Computed values

amorphous Si36O75H6 cell representing SiO2 with one OH per six silicon atoms, one CH4 molecule / rev-vdW-DF2 on r2SCAN+rVV10 geometries (remark: not checked against measurements; the glass is a bond-switching model) / solution energy at the most stable site (relative to the free gas, negative if bound, median of 5 cells): -0.30 eV
amorphous Si36F8O68 representing fluorosilicate glass (SiOF) with 7 at.% F, one Ne atom / rev-vdW-DF2 on r2SCAN+rVV10 geometries (remark: not checked against measurements; the glass is a bond-switching model) / solution energy at the most stable site (relative to the free gas, negative if bound, median of 5 cells): -0.10 eV
Si3N4 glass, one Ne atom / r2SCAN+rVV10 (remark: not checked against measurements; a learned potential made the glass) / solution energy at the most stable site (relative to the free gas, negative if bound, median of 5 cells): 0.13 eV / E_sol + ΔZPE (lowest-energy site, free-gas reference, negative if bound, median of 5 cells): 0.16 eV
Si27C18O45H54 model of porous organosilicate glass (SiCOH) with two methyls for every three silicon atoms, one triplet O2 molecule / r2SCAN+rVV10 (remark: not checked against measurements; the glass is a bond-switching model; the search can miss sites where the gas takes an electron or reacts) / solution energy at the most stable site (relative to the free gas, negative if bound, median of 5 cells): -0.22 eV / E_sol + ΔZPE (lowest-energy site, free-gas reference, negative if bound, median of 5 cells): -0.20 eV
hydrogenated amorphous silicon, with 10% H (modelled as H12Si108), one Ne atom / PBE0-D3(BJ) on r2SCAN+rVV10 geometries (remark: not checked against measurements; a learned potential made the glass) / solution energy at the most stable site (relative to the free gas, negative if bound, median of 5 cells): 0.03 eV
low-density amorphous SiO2, one triplet O2 molecule / PBE0-D3(BJ) on r2SCAN+rVV10 geometries (remark: not checked against measurements; the glass is a bond-switching model; the search can miss sites where the gas takes an electron or reacts) / solution energy at the most stable site (relative to the free gas, negative if bound, median of 5 cells): -0.21 eV
hydrogenated amorphous SiCN with 21 atomic percent hydrogen (simulated as Si46N32C26H28), one HCl molecule / r2SCAN+rVV10 (remark: not checked against measurements; the glass is a bond-switching model; for the intact gas, which may also react with the glass; in some cells counted from a lower form of the glass) / solution energy at the most stable site (relative to the free gas, negative if bound, median of 5 cells): -0.58 eV / E_sol + ΔZPE (lowest-energy site, free-gas reference, negative if bound, median of 5 cells): -0.54 eV
organosilicate glass (SiCOH) with CH2 as a quarter of its bridges (modelled as Si32C16O48H32), one He atom / rev-vdW-DF2 on r2SCAN+rVV10 geometries (remark: not checked against measurements; the glass is a bond-switching model) / solution energy at the most stable site (relative to the free gas, negative if bound, median of 5 cells): -0.04 eV